Simulation summary

We ran DD-PBE0 on low-density amorphous InGaZnO₄ (4.75 g/cm³) with one O atom replaced by N (on a host O site, original nearest neighbours Ga (1.86 Å), Ga (1.89 Å) and In (2.23 Å)) (remark: a learned potential made the glass; not checked against measurements, and a related check on crystals missed; a single hole may be bound too weakly; one site in one model; includes a lasting rearrangement of the glass) and found that its donor ionization energy (1+/0) is 1.40 eV and its (1+/0) defect level above the top of the valence band is 2.86 eV.
We ran HISS on self-trapped holes (a peroxide at charge +2) in amorphous In-Zn oxide (In:Zn = 1:5) (on atoms within a few Å of an O site at the top of the valence band, originally bonded to Zn at 1.90 Å, Zn at 1.98 Å, Zn at 1.98 Å, Zn at 2.18 Å, Zn at 2.29 Å) (remark: a learned potential made the glass; not checked against measurements, and a related check on crystals missed; one site in one model) and found that its (2+/0) defect level below the bottom of the conduction band is 1.82 eV and its (2+/0) defect level above the top of the valence band is 1.00 eV.
We ran HISS on interstitial O in amorphous In-Zn oxide (In:Zn = 5:1) (at a site where it rests at charge 0 as a peroxide ion, with O bonded to In at 2.24 Å, In at 2.26 Å, In at 2.48 Å, and O bonded to Zn at 1.99 Å, In at 2.16 Å, In at 2.47 Å) (remark: a learned potential made the glass; not checked against measurements, and a related check on crystals missed; one site in one model) and found that its (0/2-) defect level below the bottom of the conduction band is 0.93 eV and its (0/2-) defect level above the top of the valence band is 1.89 eV.
We ran HSE06 (relaxed in HSE06) on amorphous Ga₂O₃ with one O atom replaced by N (Ga–O bond distances of 1.90, 1.90 and 1.98 Å at this oxygen site before the defect is introduced) (remark: a learned potential made the glass; not checked against measurements, and a related check on crystals missed; one site in one model) and found that its donor ionization energy (1+/0) is 2.29 eV, its (0/1-) defect level below the bottom of the conduction band is 1.68 eV, its (1+/1-) defect level above the top of the valence band is 1.72 eV, its (1+/0) defect level above the top of the valence band is 1.42 eV and its acceptor ionization energy (0/1-) is 2.02 eV.
When O-vacancy defect in an a-In-Ga-O film composition of In:Ga = 2:1 (atomic) (N = 180 atoms, sample 8) is calculated with r2SCAN (remark: a learned potential made the glass; not checked against measurements; the RPA puts such levels lower in energy; the neutral vacancy may ionise in a larger cell), the E_CBM − ε(+2/0), each charge state in its own ground-state site is -0.62 eV.
We ran DD-PBE0 on molecular O₂ at an interstitial site in a-Ga-Zn-O (Ga:Zn atomic ratio 2:1) (at the edge of a void, where it stays an S = 1 O₂ molecule at net charge 0, neither O attached to a metal atom) (remark: a learned potential made the glass; not checked against measurements, and a related check on crystals missed; one site in one model) and found that its (0/2-) defect level below the bottom of the conduction band is 1.18 eV, its (0/1-) defect level below the bottom of the conduction band is 1.10 eV and its (1-/2-) defect level below the bottom of the conduction band is 1.26 eV.
When substitutional N at the O site in a-InGaZnO with In:Ga:Zn = 10:1:1 (where the host O had one 1.84 Å bond to Ga and two bonds to In of 2.04 and 2.14 Å) is calculated with HISS (remark: a learned potential made the glass; not checked against measurements, and a related check on crystals missed; one site in one model), the (1+/1-) defect level below the bottom of the conduction band is 1.06 eV and the (1+/1-) defect level above the top of the valence band is 1.85 eV.
We ran HSE06 (relaxed in HSE06) on O interstitial in amorphous In-Zn-O (In:Zn = 1:3) (at a site where it rests at charge 0 as a peroxide ion, with O bonded to Zn at 2.06 Å, Zn at 2.06 Å, In at 2.40 Å, and O bonded to Zn at 1.96 Å, Zn at 2.16 Å, Zn at 2.24 Å) (remark: a learned potential made the glass; not checked against measurements, and a related check on crystals missed; one site in one model; a lower form of another sort isn't counted) and found that its (0/1-) defect level below the bottom of the conduction band is -0.23 eV and its acceptor ionization energy (0/1-) is 2.40 eV.
We ran DD-PBE0 on O-vacancy defect in an a-In-Ga-O film composition of In:Ga = 1:1 (atomic) (N = 180 atoms, sample 4) (remark: a learned potential made the glass; not checked against measurements; corrected for the glass's own relaxation) and found that its E_CBM − ε(+2/0), each charge state in its own ground-state site is 0.35 eV.
When F on O's site in amorphous In-Ga-Zn oxide (In:Ga:Zn = 4:1:1) (at an O site originally bonded to In at 2.05 Å, In at 2.18 Å, In at 2.26 Å, In at 2.46 Å) is calculated with HISS (remark: a learned potential made the glass; not checked against measurements; one site in one model), the (1+/1-) defect level below the bottom of the conduction band is -1.02 eV.
When the N_O defect in a-Ga-Zn-O (Ga/Zn = 1/2) (parent site O, CN = 4: Ga (1.87 Å), Zn (1.99, 2.20, 2.21 Å)) is calculated with DD-PBE0 (remark: a learned potential made the glass; not checked against measurements, and a related check on crystals missed; one site in one model), the (1+/1-) defect level below the bottom of the conduction band is 1.95 eV and the (1+/1-) defect level above the top of the valence band is 1.83 eV.
When interstitial oxygen in amorphous indium gallium zinc oxide (In:Ga:Zn = 3:1:1) (peroxide configuration when the defect charge is 0, one O coordinated by two In (2.23, 2.26 Å), the other by In (2.08 Å) and Ga (2.14 Å)) is calculated with HSE06 (remark: a learned potential made the glass; not checked against measurements, and a related check on crystals missed; the RPA puts such levels lower in energy; one site in one model), the (0/2-) defect level below the bottom of the conduction band is 0.22 eV.
When the N_O defect in a-In-Ga-O (In/Ga = 1/2) (Ga–O bond distances of 1.87, 1.88 and 2.04 Å at this oxygen site before the defect is introduced) is calculated with HISS (remark: a learned potential made the glass; not checked against measurements, and a related check on crystals missed; a single hole may be bound too weakly; one site in one model), the donor ionization energy (1+/0) is 1.24 eV, the (0/1-) defect level below the bottom of the conduction band is 1.14 eV, the (1+/0) defect level above the top of the valence band is 2.71 eV and the acceptor ionization energy (0/1-) is 2.81 eV.
When substitutional N at the O site in a-InGaZnO with In:Ga:Zn = 5:1:6 (oxygen site, original nearest neighbors: Ga 1.82 Å, Zn 1.85 Å, In 2.06 Å) is calculated with HISS (remark: a learned potential made the glass; not checked against measurements, and a related check on crystals missed; one site in one model), the (1+/1-) defect level below the bottom of the conduction band is 0.89 eV and the (1+/1-) defect level above the top of the valence band is 1.97 eV.
When N-site CH₃ substitutional in a freestanding hexagonal BN sheet is calculated with HSE06 (remark: the carrier is lower when delocalised; one charge is never the lowest in HSE06 (negative U); the conduction band edge is a weakly bound state; such values missed their lab check), the (2+/1+) defect level below the bottom of the conduction band is 6.33 eV and the (1-/2-) defect level below the bottom of the conduction band is 0.50 eV.
When H interstitial in amorphous In-Zn-O (In:Zn = 1:2) (N = 156 atoms, sample 6) is calculated with r2SCAN (remark: a learned potential made the glass; not checked against measurements; the RPA puts such levels lower in energy), the (+1/-1) transition level below the conduction band minimum (most stable site for each charge state, hydride only for charge -1) is -1.10 eV.
When F on O's site in amorphous In-Ga-Zn oxide (In:Ga:Zn = 1:1:2) (at an O site originally bonded to Ga at 1.79 Å, Ga at 1.85 Å, Zn at 1.94 Å) is calculated with HSE06 (remark: a learned potential made the glass; not checked against measurements; one site in one model), the (1+/1-) defect level below the bottom of the conduction band is -0.74 eV.
We ran HSE06 (relaxed in HSE06) on N on O's site in amorphous In-Ga-Zn oxide (In:Ga:Zn = 1:3:2) (at an O site originally bonded to Ga at 1.86 Å, Ga at 1.87 Å, Ga at 2.19 Å, In at 2.30 Å) (remark: a learned potential made the glass; not checked against measurements, and a related check on crystals missed; one site in one model) and found that its (0/1-) defect level below the bottom of the conduction band is 1.42 eV and its acceptor ionization energy (0/1-) is 1.42 eV.
We ran HISS on interstitial hydrogen in amorphous indium gallium zinc oxide (In:Ga:Zn = 1:3:6) (N = 154 atoms, sample 1) (remark: a learned potential made the glass; not checked against measurements) and found that its (+1/-1) transition level below the conduction band minimum (most stable site for each charge state, hydride only for charge -1) is -0.03 eV and its E_CBM − ε(+1/-1), each charge state in its own ground-state site is 0.02 eV.
When substitutional Cl at the O site in a-InGaZnO with In:Ga:Zn = 2:1:1 (per-site values, averaged) is calculated with HSE06 (remark: a learned potential made the glass; not checked against measurements; some of its traps are shallow in r2SCAN, and may ionise in a larger cell), the (1+/1-) defect level below the bottom of the conduction band is -0.63 eV.
When interstitial H in amorphous In-Ga-Zn oxide (In:Ga:Zn = 5:1:3) (mean over sites) is calculated with HISS (remark: a learned potential made the glass; not checked against measurements; some of its traps are shallow in r2SCAN, and may ionise in a larger cell), the (1+/1-) defect level below the bottom of the conduction band is -0.69 eV and the thermodynamic transition level ε(+1/-1) measured downwards from the CBM, after any downhill hop in each charge state is -0.72 eV.
When O interstitial in amorphous In-Ga-O (In:Ga = 1:5) (at a site where it rests at charge 0 as a peroxide ion, with O bonded to Ga at 1.88 Å, Ga at 1.96 Å, and O bonded to Ga at 1.87 Å) is calculated with r2SCAN (remark: a learned potential made the glass; not checked against measurements, and a related check on crystals missed; the RPA puts such levels lower in energy; one site in one model), the (0/2-) defect level below the bottom of the conduction band is 1.04 eV.
We ran HISS on interstitial O in amorphous Ga-Zn oxide (Ga:Zn = 5:1) (at a site where it rests at charge 0 as a peroxide ion, with O bonded to Ga at 1.90 Å, Ga at 2.23 Å, Zn at 2.36 Å, and O bonded to Ga at 1.96 Å, Ga at 2.08 Å) (remark: a learned potential made the glass; not checked against measurements, and a related check on crystals missed; a single hole may be bound too weakly; one site in one model) and found that its (0/1-) defect level below the bottom of the conduction band is 1.84 eV, its (1-/2-) defect level below the bottom of the conduction band is 2.69 eV, its acceptor ionization energy (0/1-) is 2.79 eV and its (1-/2-) defect level above the top of the valence band is 1.94 eV.
We ran DD-PBE0 on substitutional N at the O site in a-InGaZnO with In:Ga:Zn = 2:1:2 (where the host O had one 1.97 Å bond to Zn and two bonds to In of 2.04 and 2.09 Å) (remark: a learned potential made the glass; not checked against measurements, and a related check on crystals missed; one site in one model) and found that its (1+/1-) defect level below the bottom of the conduction band is 0.80 eV and its (1+/1-) defect level above the top of the valence band is 2.42 eV.